Calculated properties

The band of the bend of SiH bonded to three Si (the lower in wavenumber of 2 such; one mode per cell) at the reacting site after the step Si2H5* → SiH* + SiH4(g) (at two bonded surface atoms (Si-Si2H5 and Si-H)) on H-terminated Si(110) (apart from the reaction site) (cell area 1.3 nm²) was studied in PBEsol (remark: not checked against measurements; the product may have lower forms), where its infrared intensity (per cell, field normal to the surface) equals 0.6 km/mol.

Within PBEsol, the band of the symmetric N-H stretch of weakly hydrogen-bonded NH2 bonded to Si (the higher in wavenumber of 2 such; 3 modes per cell) at the reacting site before the step N-H* + HfCl4 → N-HfCl3* + HCl on low-cristobalite SiO2(101) (NH2 coverage: 4.9 nm⁻²) (cell area 1.6 nm²) (remark: not checked against measurements; one of several forms of this termination; rough, from few k-points) is found to have an infrared intensity (per cell, summed over both in-plane directions) of 1100 km/mol.

The band of the symmetric N-H stretch of NH2 bonded to Si (one mode per cell) at the reacting site after the step N-H* + MoF6 → N-MoF5* + HF on β-Si3N4(0001) surface terminated with 6.0 NH2 and 6.0 NH per nm² (cell area 1.5 nm²) was studied in rev-vdW-DF2 (remark: not checked against measurements; the product may have lower forms), where its infrared intensity (per cell, field normal to the surface) equals 5.6 km/mol.